Calculated properties

Compound	Symmetry	Case	Functional	Remark	Formation energy [eV]
W2MoN3	P-6m2	neutral vacant tungsten site, supercell size: 24 atoms, reference: pure elements	PBEsol	doubtful: it includes the strain energy of another functional's geometry	-1.29
La4InSnGe4	P4/m	neutral Sn-on-Ge antisite, 30-atom cell, from the pure elements	r2SCAN+SOC	doubtful: it includes the strain energy of another functional's geometry	0.33
NbMoSe4	P-6m2	neutral Nb-on-Mo antisite, 24-atom cell, from the pure elements	SevenNet-l3i5 (machine-learned potential)	doubtful: it includes the strain energy of another functional's geometry	-0.42
Li4Zn4As3P	P-43m	neutral vacant zinc site, supercell size: 24 atoms, reference: pure elements	PET-OMat-S+D3(BJ) (machine-learned potential)	-	2.23
GeC7	P-43m	neutral vacant carbon site (next to 3 C and 1 Ge), 32-atom host supercell, Ge-rich regime	LDA	doubtful	0.24
Ga2AlSb3	P3m1	neutral interstitial gallium, supercell size: 24 atoms, reference: pure elements	r²SCAN	doubtful: it includes the strain energy of another functional's geometry	1.69
RuCoNi2Si8	P4/mmm	neutral Si interstitial, 24-atom cell, from the pure elements	PBE	-	2.17
InGaAl2O6	R3	neutral In-on-Ga antisite, 40-atom cell, from the pure elements	PBEsol	-	1.07
MgCd3Te4	P3m1	neutral Te vacancy (site 1 of 4), 32-atom cell, from the pure elements	PET-OMat-S (machine-learned potential)	-	2.53
NaAgClBr	R3m	neutral Br-on-Cl antisite, 28-atom cell, from the pure elements	PBEsol	-	0.22
zinc-blende cadmium selenide	F-43m	neutral interstitial cadmium, 32-atom host supercell, Se-rich regime	rSCAN	doubtful: it includes the strain energy of another functional's geometry	3.89
MnFeAuAl	F-43m	neutral Au-on-Mn antisite, 32-atom cell, from the pure elements	SevenNet-0 (machine-learned potential)	-	0.35
Ti2Si3C5	R3m	neutral vacant titanium site (site 1 of 2), supercell size: 40 atoms, reference: pure elements	PBEsol	-	7.34
SnGeSi6	R3m	neutral Ge vacancy, 32-atom cell, from the pure elements	rSCAN	doubtful: it includes the strain energy of another functional's geometry	2.72
rutile germania	-	neutral vacant oxygen site, 24-atom host supercell, O-rich regime	LDA	-	5.22
MnNiF4	Cmmm	neutral vacant fluorine site (next to 1 Mn and 2 Ni), supercell size: 24 atoms, reference: pure elements	revPBE	doubtful: it includes the strain energy of another functional's geometry	4.30